Simulation summary

| Formula | Space group | Case | Theory | Remark | EA [eV] |
|---|---|---|---|---|---|
| C16H12MnN2O4(010) slab | P-1, No. 2 | a half-occupied layer of H termination above a half-occupied layer of H and C, from the bulk band edges | r2SCAN+rVV10 | - | 2.84 |
| BiLa3O7(001) slab | Cmcm, No. 63 | La2O3 termination above 2 O, from the bulk band edges | HSE | - | 2.10 |
| GaSc3O6(21-34) slab | R-3, No. 148 | Sc2O3 termination above Sc2Ga2O6, from the bulk band edges | HSE | - | 0.82 |
| NiPr2BaO5(010) slab | Immm, No. 71 | 2 O termination above BaPr2NiO, from the bulk band edges | r2SCAN+U | 4f levels left out | 2.80 |
| HfZrO4 | P-4m2 | (001) surface, ending in O over Hf, from the bulk band edges | r²SCAN | - | 3.48 |
| Mn(H2PO4)2·2H2O(011) slab | P2_1/c, No. 14 | a half-occupied layer of H4O2 termination above O, PO, H, HO, O, a half-occupied layer of H4O2 and H, from the bulk band edges | HSE | - | 0.41 |
| Mg2TiO4 | P4122 | (100) surface, ending in half a plane of O over 2 Mg, from the bulk band edges | r²SCAN | - | 1.99 |
| Bi2S3O12(0001) slab | R-3, No. 148 | BiO3 termination above S3O3, from the bulk band edges | r²SCAN | - | 2.77 |
| Bi2W2O9 | Pbcn | (010) surface, ending in 2 O over 4 O, from the bulk band edges | HSE | - | 4.47 |
| PdK2RbF5(101) slab | P4/mbm, No. 127 | F (out of RbPdF) termination above F, K, K and F, from the bulk band edges | r²SCAN | - | 3.69 |
| In2ZnTe3Se(001) slab | P1, No. 1 | a half-occupied layer of In termination above 2 Te, from the bulk band edges | HSE | - | 3.60 |
| V6Fe4Mg3O24(021) slab | P-1, No. 2 | a half-occupied layer of O termination above O, O, O, O, a half-occupied layer of O and O, from the bulk band edges | r2SCAN+U | - | 5.53 |